Simulation summary

compound; system; functional; remark; result
second transition state in the aqueous oxidation of the Ge-Ge bond of Ge(OGeH3)3-GeH3 (a cluster model of germanium under its native oxide) by peracetic acid; "3 further explicit waters, etchant at 1 mol/L, multistep oxidation; at this point: Ge-O forms, Ge-Ge breaks, O-O breaks and 2 H transfers"; B3LYP-D4/C-PCM; -; "internuclear distance of the scissile Ge–Ge bond to the leaving group 2.561 Å; imaginary frequency magnitude 467 cm-1"
c-In2O3; tellurium dopant on an oxygen site (Te_O), overall spin moment 0 μB when the defect charge is +6, 1 μB when it is +5, metastable arrangement when it is +6; HISS; "it has rearranged away from the named sites; a lower state was found; one charge is never the lowest (negative U); an unsure charge correction; this method missed its lab check"; "(6+/5+) transition level above the valence band 1.89 eV; (6+/5+) transition level below the conduction band 1.66 eV"
bare Si(100)-p(2×2) with buckled dimers; reaction SiH2Cl2 → SiH2Cl* + Cl* (dissociative adsorption), cell area 1.18 nm²; RPBE//r2SCAN+rVV10; "r2SCAN+rVV10 missed its lab check on barriers; a barrierless path may exist"; "activation energy from the adsorbed state 0.11 eV; barrier height measured from the separated reactants 0.21 eV; ΔE‡_rev 1.77 eV; overall barrier E_b (biggest climb from any state to a downstream state in the energy diagram) 0.21 eV"
Ni substituting for Si at the (131) twin boundary in C54 TiSi2; solute density 1.37 per nm², axis labels chosen so that a < b < c; LAK + Landauer transport; "the same calculation in r2SCAN missed its lab check on pure metals' clean boundaries; may not be converged"; "solute-induced increase in specific grain boundary resistance -0.080 fΩ m²; RA product 1.83 fΩ m²; R̄ 53.4 %; Landauer conductance per unit area 0.2927 ×10¹⁵ S/m²"